Computed values

At the G0W0@ωB97X-D3(BJ)//ωB97X-D3(BJ) level, gaseous Rh(acac)2 (name: bis(acetylacetonato)rhodium) (remark: not checked against measurements) shows a binding energy of occupied level 25 (counted from the highest, with levels of like energy grouped) of 17.0 eV, a binding energy of occupied level 26 (counted from the highest, with levels of like energy grouped) of 18.0 eV, a binding energy of occupied level 27 (counted from the highest, with levels of like energy grouped) of 19.2 eV, a binding energy of occupied level 28 (counted from the highest, with levels of like energy grouped) of 22.5 eV, a binding energy of occupied level 29 (counted from the highest, with levels of like energy grouped) of 23.8 eV and a binding energy of occupied level 30 (counted from the highest, with levels of like energy grouped) of 24.5 eV.